First-principles data

PET-OMAD-S (machine-learned potential) predicts that rhombohedral Rh6Ir2Ca3Sr (R3m, No. 160) has a compression modulus of 140 GPa.
LDA predicts that Fe substituting for Pt in V7Pt (Im-3m) (1 in 4) (remark: doubtful: the average over energy may be far from the value at the Fermi level itself, and can even change the other way) has a D(E) averaged from about 0.4 eV below to about 0.4 eV above EF of 1.190 states/eV per atom.
WC predicts that Zn replacing Pt in Cr3Si-type PtNb3 (1 in 8) (remark: doubtful: it includes the strain energy of another functional's geometry) has a ΔE_sub of 1.23 eV.
r2SCAN predicts that a neutral Rh vacancy in tetragonal Rh4ZrHfMg2 (P4/mmm, No. 123) (32-atom cell) has an average outward displacement of the defect's nearest neighbors of -0.036 Å and a maximum atomic displacement in the host lattice of 0.060 Å.
r2SCAN gives the (001) surface of K2CdSnS4 (I-42m) (6.7 Å film) an electron affinity χ of 5.59 eV.
r²SCAN+SOC gives B replacing C in triclinic Y4CTe2 (P-1, No. 2) (1 in 5) a D(E) averaged from about 0.4 eV below to about 0.4 eV above EF of 0.628 states/eV per atom.
PET-OMat-S (machine-learned potential) predicts that orthorhombic Ni5Pt6Mo (Immm, No. 71) has a lowest q = 0 optical phonon frequency ν_opt (minus sign if imaginary) of 79.51 cm^-1.
r2SCAN predicts that the (001) face of tetragonal CoMn2 (I41/amd, No. 141) (5.2 Å film) (remark: not the ground state; doubtful) has a surface energy of 1.69 J/m2.
LDA predicts that a neutral W vacancy (4-fold site) in monoclinic V2W2S5Te3 (Pm, No. 6) (24-atom cell) has a D(E) averaged from about 0.4 eV below to about 0.4 eV above EF of 0.570 states/eV per atom.
HSE06+D3(BJ) gives Se substituting for Te (4-fold site) in PdTe4 (Pmna) (1 in 32) a D(E) averaged from about 0.4 eV below to about 0.4 eV above EF of 0.380 states/eV per atom.
WC gives O replacing N in α-Li3N (1 in 8) (remark: doubtful: it includes the strain energy of another functional's geometry) a ΔE_sub of -3.00 eV.
HSE06 predicts that orthorhombic Hf3PAs (Cmcm, No. 63) has an E_form of -0.93 eV atom⁻¹.
PBEsol gives the (110) face of tetragonal AgPd2Hf (P4/mmm, No. 123) (7.2 Å film) a surface energy of 1.54 J/m2.
PET-OMat-S (machine-learned potential) predicts that YNi3AlTl (Imma) has a V/N of 16.4 Å3/atom.
r2SCAN predicts that monoclinic Zr3Hf2Se4Te6 (Cm, No. 8) has a D(E) averaged from about 0.4 eV below to about 0.4 eV above EF of 0.204 states/eV per atom.
r2SCAN gives a neutral Ti vacancy (site 4 of 5) in tetragonal In3PtTi12 (P4/mmm, No. 123) (32-atom cell) a D(E) averaged from about 0.4 eV below to about 0.4 eV above EF of 1.303 states/eV per atom.
HSE06 predicts that a neutral Rh vacancy in rhombohedral Zn2Rh3MgO8 (R-3m, No. 166) (28-atom cell) has a D(E) averaged from about 0.4 eV below to about 0.4 eV above EF of 0.260 states/eV per atom.
PBEsol predicts that the (11-20) surface of Mn2ZnC (R3m) (7.0 Å film) has a surface energy of 2.34 J/m2.
HSE06 gives the (110) face of orthorhombic WNbTaSi6 (Fmm2, No. 42) (8.0 Å film) a calculated band gap of 0.00 eV.
rVV10 gives As replacing Se (site 3 of 3) in trigonal MoNbSe3Te (P-3m1, No. 164) (1 in 18) a ΔE_sub of 1.25 eV.
LDA predicts that the (11-20) surface of CsLiTeCl6 (P312) (6.6 Å film) has an E_vac − E_VBM of 6.40 eV.
PBEsol gives triclinic CsS3 (P-1, No. 2) an E_form of -0.60 eV atom⁻¹.
PBEsol+D3 gives the (100) surface of Cs2SnCl3Br (I4mm) (13.7 Å film) an electron affinity χ of 2.42 eV.
BEEF-vdW predicts that a neutral H interstitial defect in tetragonal GaZn2Sc3 (P4/mmm, No. 123) (24-atom cell) has a D(E) averaged from about 0.4 eV below to about 0.4 eV above EF of 0.689 states/eV per atom.
AM05 gives Zn replacing Au (4-fold site) in tetragonal AuFrCl3 (I4/mmm, No. 139) (1 in 8) (remark: doubtful: the moment doesn't fit the electron count, so bands are partly filled on this k-mesh) a total spin magnetic moment of the cell of 0.501 Bohr magnetons and a largest on-site spin moment of 0.089 Bohr magnetons.
HSE06 predicts that monoclinic AlZn2CuSe4 (Pm, No. 6) has a lattice constant a of 6.570 Å, a unit-cell edge length b of 3.973 Å, a cell parameter along the c axis of 6.936 Å, a calculated density of 4.926 g/cc, a ⟨dNN⟩ of 2.403 Å and a mean separation ⟨d⟩ between copper and its 4 closest neighbors of 2.429 Å.
PBEsol predicts that Mn replacing Ge in orthorhombic Cd2GeAs4 (Pnma, No. 62) (1 in 4) (remark: doubtful) has a ΔE_sub of 1.19 eV.
HSE06 predicts that the (001) face of orthorhombic ZrKF5 (Immm, No. 71) (13.7 Å film) has a ⟨dNN⟩ of 2.074 Å, a geometric slab thickness excluding atomic radii of 13.05 Å and a shortest interatomic distance of 1.921 Å.
r²SCAN+D3(BJ) predicts that CdGa5Al5O16 (Cm) has an E_form of -2.59 eV atom⁻¹.
PBEsol gives the (110) face of cubic CoFeVTi (F-43m, No. 216) (6.1 Å film) a surface energy of 2.38 J/m2.
r2SCAN predicts that Si substituting for Ga (9-fold site) in Gd4PdGa12 (Im-3m) (1 in 24) has a D(E) averaged from about 0.4 eV below to about 0.4 eV above EF of 0.277 states/eV per atom and a largest on-site spin moment of 6.806 Bohr magnetons.
vdW-DF-C09 gives the (100) face of tetragonal Ir2LaMg4 (P42/mnm, No. 136) (8.4 Å film) (remark: doubtful: it includes the strain energy of another functional's geometry) a surface energy of 1.62 J/m2.